{"formula": "Nb5Te", "sg": "Cmmm", "xc": "r²SCAN", "remark": "elastically unstable", "single-crystal elastic constant C11 [GPa]": 252, "single-crystal elastic constant C12 [GPa]": 132, "single-crystal elastic constant C13 [GPa]": 112, "single-crystal elastic constant C22 [GPa]": 263, "single-crystal elastic constant C23 [GPa]": 136, "single-crystal elastic constant C33 [GPa]": 258}